[r²SCAN+rVV10 with HSE06 band edges] P-6m2 MoC(10-10) on P63/mmc SrCuAs(10-10) (remark: this method failed a lab check: a barrier's change between two metals on one substrate): electron barrier height = 0.601 eV, hole barrier height = -0.0763 eV
[r²SCAN+rVV10] Ni(111) on LaScO3(001) (orthorhombic perovskite structure): interfacial separation = 1.74 Å
[r²SCAN+rVV10] I41/amd Sn(101) on I4/mmm ZrH2(112), fit 3: work per unit area to separate the interface into two free surfaces = 1.67 J/m², smallest cross-interface atomic separation = 2.59 Å, contact potential difference (CPD) = 0.890 eV
[r²SCAN+rVV10] tetragonal CuInS2(110) with a cubic Mg2Ge(110) overlayer: work per unit area to separate the interface into two free surfaces = 1.09 J/m², smallest cross-interface atomic separation = 2.33 Å, potential step due to the interface dipole = -0.748 eV
[r²SCAN+rVV10 with HSE06 band edges] rhombohedral MoS2(0001)/cubic Mg2Sn(111) interface: valence band offset Ev(MoS2) − Ev(Mg2Sn) = -1.32 eV, conduction band offset Ec(MoS2) − Ec(Mg2Sn) = 0.0453 eV
[r2SCAN] Mo in Ni at 400 K: GB segregation free energy = -0.249 eV, ΔE_seg (deepest site) = -0.337 eV, solute misfit volume = 5.11 Å3
[r²SCAN+rVV10] Li(110) on a SrO(001) substrate: interfacial separation = 2.50 Å
[r²SCAN+rVV10] P-4m2 HgCdTe2(100) [zincblende (110)] on P2/c MgWO4(11-1), fit 4: work per unit area to separate the interface into two free surfaces = 0.330 J/m², smallest cross-interface atomic separation = 2.30 Å, potential step due to the interface dipole = -0.100 eV